DFT results

LAK on r2SCAN geometries gives a Ga atom (bonded to 4 O; 3.88 Å from the defect) at an O vacancy holding one H (charge +1; as H on metal; the missing O was bonded to 2 In and 1 Zn; nearest metals In at 2.0 Å, In at 2.1 Å, Zn at 2.2 Å, Zn at 3.1 Å and Ga at 3.2 Å) in InGaZnO4 (amorphous, low density, 5.24 g/cm³) (remark: such values missed their lab check; a learned potential made the glass; the sign means little, as η is near 1) a NQCC C_Q for Ga-71 of 19.7 MHz.